rev-vdW-DF2 gives the band of the O-H stretch of hydrogen-bonded OH bonded to Si (mixed with the O-H stretch of weakly hydrogen-bonded OH bonded to Hf and Si; one mode per cell) at the reacting site after the step O-HfCl3* + Me2NNH2 → O-HfCl2(NHNMe2)* + HCl (earlier: HfCl4 binds at O-H and loses Cl as HCl) on α-cristobalite SiO2(101) with 4.9 single silanols per nm² (1.6 nm² cell) (remark: such values missed their lab check in r2SCAN+rVV10; the product may have lower forms) a vibrational frequency in the harmonic approximation of 3496 cm^-1.
r2SCAN predicts that the Al–N complex (Al_Ga–Nᵢ) in wurtzite GaN (charge +3, C3v symmetry, local vibrational mode: the 4th highest of 6, shared by the defect's Al and N, in a phonon gap) (remark: its lab check passed, but had no case like this) has a vibrational frequency in the harmonic approximation of 459 cm^-1 and a harmonic LVM frequency (defect nitrogen as ¹⁵N instead of ¹⁴N) of 457 cm^-1.
r2SCAN+rVV10 predicts that the band of the symmetric Ru-N stretch of NH2 bonded to two Ru (one mode per cell) at the reacting site after the step NH3 → NH2* + H* (NH3 dissociates at a bond to H) on bare Ru(0001) (1.0 nm² cell) (remark: such values missed their lab check in r2SCAN+rVV10; the product may have lower forms) has a vibrational frequency in the harmonic approximation of 517 cm^-1 and a harmonic freq. (deuterated, H → D) of 491 cm^-1.
r2SCAN predicts that the N–vacancy complex (N_As–V_As) in zinc-blende AsGa (space group F4̄3m) (charge +1, C1 symmetry, local vibrational mode: the 3rd highest of 3) (remark: the cell may be too small) has a vibrational frequency in the harmonic approximation of 407 cm^-1, a harmonic frequency calculated in the 64-atom host supercell with one k-point of 398 cm^-1 and a harmonic LVM frequency (defect nitrogen as ¹⁵N instead of ¹⁴N) of 394 cm^-1.
PBEsol gives the band of the symmetric Rh-F stretch of F bonded to three Rh (one mode per cell) at the reacting site before the step F* + BF2* → BF3 (earlier: BF3 dissociates at its bond to F) on bare Rh(111) (1.0 nm² cell) (remark: such values missed their lab check in r2SCAN+rVV10) a vibrational frequency in the harmonic approximation of 363 cm^-1.
rev-vdW-DF2 predicts that the band of the O-H stretch of OH bonded to Ga (one mode per cell) at the reacting site before the step O-H* + O-AlMe2* → (O)2AlMe* + CH4 (earlier: AlMe3 monomer binds at O-H and loses Me as CH4) on amorphous InGaZnO₄ with 6.9 OH/nm² (1.2 nm² per periodic cell) (remark: such values missed their lab check in r2SCAN+rVV10; one small patch, and a learned potential made the glass) has a vibrational frequency in the harmonic approximation of 3671 cm^-1.
r2SCAN predicts that C on O's site next to Mg on Hf's site in HfO2 (space group Pca21) (charge +2, at a 3-fold site of O, C1 symmetry, local vibrational mode: the highest of 3, mainly a stretch of O-C) (remark: its lab check passed, but had no case like this) has a vibrational frequency in the harmonic approximation of 1312 cm^-1, a harmonic vibrational wavenumber after ¹²C → ¹³C isotopic substitution of the defect's C of 1281 cm^-1 and an ω_harm (¹⁶O→¹⁸O, one O at 1.30 Å from defect C) of 1289 cm^-1.
r2SCAN+rVV10 predicts that the band of the rock of CH2 bonded to C and Ir (mixed with the rock of CH3 bonded to C; 2 modes per cell) at the reacting site after the step ZnEt* → Zn* + Et* (earlier: ZnEt2 dissociates at its bond to Et) on bare Ir(111) (1.0 nm² cell) (remark: such values missed their lab check in r2SCAN+rVV10; noisy force constants; the product may have lower forms) has an intensity-weighted band centre (harmonic) of 659 cm^-1 and a harmonic freq. (deuterated, H → D) of 492 cm^-1.
PBEsol at r2SCAN's lattice gives Hf on La's site next to Si on La's site in hexagonal La2O3 (space group P-3m1) (charge +2, at a 4-fold site of O, C1 but nearly Cs symmetry, local vibrational mode: the highest of 4 found about its light atoms, mainly a stretch of O-Si) (remark: its lab check passed, but had no case like this) a vibrational frequency in the harmonic approximation of 853 cm^-1.
r2SCAN+rVV10 predicts that the band of the scissor of BH2 bonded to B and N (2 modes per cell) at the reacting site after the step N-H* + B2H6 → N-B2H5* + H2 on (0001) surface of β-Si₃N₄ bearing 6.0 NH₂ and 6.0 NH per square nanometer (1.5 nm² per periodic cell) (remark: such values missed their lab check in r2SCAN+rVV10; the product may have lower forms) has an intensity-weighted band centre (harmonic) of 1189 cm^-1 and a harmonic freq. (deuterated, H → D) of 899 cm^-1.
r2SCAN+rVV10 predicts that the band of the O-H stretch of hydrogen-bonded OH bonded to Si (the 2nd highest in wavenumber of 3 such; one mode per cell) at the reacting site after the step O-H* + HfCl4 → O-HfCl3* + HCl on 4H-SiC(0001) with one Si–OH bond at every outermost Si atom (1.0 nm² per periodic cell) (remark: an idealized termination; the product may have lower forms) has a vibrational frequency in the harmonic approximation of 3524 cm^-1 and a harmonic freq. (deuterated, H → D) of 2568 cm^-1.
PBEsol predicts that the band of the Si-H stretch of SiH bonded to three Si (2 modes per cell) at the reacting site after the step O-H* + O-MoO2Cl* → (O)2MoO2* + HCl (earlier: MoO2Cl2 binds at O-H and loses Cl as HCl) on fully passivated Si(100)-2×1 with one OH on each dimer atom along one side of the row and one H on each along the other (1.2 nm² per periodic cell) (remark: the product may have lower forms) has an intensity-weighted band centre (harmonic) of 2115 cm^-1.
r2SCAN predicts that the S–H complex (S_Ge–Hᵢ) in diamond-cubic Ge (at the measured lattice, charge +1, C3v symmetry, local vibrational mode: the 3rd highest of 3, 2-fold degenerate) (remark: the cell may be too small) has a vibrational frequency in the harmonic approximation of 306 cm^-1, a harmonic frequency calculated in the 64-atom host supercell with one k-point of 305 cm^-1 and an ω_harm (³²S → ³⁴S at the defect S atom) of 302 cm^-1.
rev-vdW-DF2 gives the band of the bend of OH bonded to two Al (the highest in wavenumber of 3 such; one mode per cell) at the reacting site after the step O-H* + (O)2MoF4* → (O)3MoF3* + HF (earlier: MoF6 binds at O-H and loses F as HF, then the grafted group loses F as HF to another O-H) on hydroxylated alpha-Al₂O₃ (0001) carrying 15.3 × 10¹⁴ bridging OH/cm² (1.4 nm² per periodic cell) (remark: such values missed their lab check in r2SCAN+rVV10; the product may have lower forms) a vibrational frequency in the harmonic approximation of 1039 cm^-1.
r2SCAN+rVV10 predicts that the band of the up-and-down vibration of H bonded to three Mo (mixed with the in-plane vibration of H bonded to three Mo; one mode per cell) at the reacting site after the step N2H4 → NHNH2* + H* (N2H4 dissociates at a bond to H) on adsorbate-free Mo(110) (1.1 nm² per periodic cell) (remark: such values missed their lab check in r2SCAN+rVV10; the product may have lower forms) has a vibrational frequency in the harmonic approximation of 1167 cm^-1 and a harmonic freq. (deuterated, H → D) of 829 cm^-1.
HSE06 at r2SCAN's lattice gives S on O's site in bixbyite In2O3 (space group Ia-3) (charge +2, C1 symmetry, local vibrational mode: the only one, mainly a stretch of O-S) (remark: its lab check passed, but had no case like this) a vibrational frequency in the harmonic approximation of 805 cm^-1.
r2SCAN gives the P–vacancy complex (P_Si–V_Zr) in zircon-type O₄SiZr (charge -1, C1 symmetry, local vibrational mode: the 3rd highest of 3 found about its light atoms, in a phonon gap) (remark: its lab check passed, but had no case like this) a vibrational frequency in the harmonic approximation of 718 cm^-1 and a harmonic wavenumber after ¹⁶O → ¹⁸O isotopic substitution of the defect's oxygen of 710 cm^-1.